Computed values

| compound | space group | system | theory | remark | harmonic mean of the directional hole effective masses [m0] |
|---|---|---|---|---|---|
| C18H10Cl2As2 | P21/c, monoclinic | - | rVV10 | - | 3.746 |
| BeAg2SnS4 | I-42m | - | GGA-PBEsol | doubtful: the gap is so narrow that the bands may be inverted | 0.183 |
| Rb2SBr4 | I4/mmm, tetragonal | sheared by +1.5% between the [100] and [001] axes | rSCAN | doubtful | 7.358 |
| CaLa2Nb2O9 | I4/mmm, tetragonal | - | r²SCAN | doubtful | 2.588 |